DFT results

r2SCAN with HSE06 band edges gives Mn on Mg's site in Mg3As2 in Ia-3 (remark: further charges may be stable) a number of unpaired electrons (q = 0) of 5. r²SCAN predicts that a (11-20)-oriented surface of skutterudite Co2Ge3S3 (outermost layer Ge2S2, subsurface Co4Ge2S2, from the bulk band edges) has an electron affinity (EA) of 4.13 eV. r2SCAN with HSE06 band edges predicts that Zr on Ga's site in β-Ga2O3 in C2/m (site 4i at 0.34 0 0.19, in the growth that favours it most) (remark: further charges may be stable) has an E_form (E_F at midgap) of -0.45 eV. r²SCAN gives a (101)-oriented surface of Tm6Ni2Ga in Immm, No. 71 (outermost layer half a plane of Ga, subsurface TmNi) an outward displacement of the outermost Ga atoms relative to the slab centre of -0.47 Å.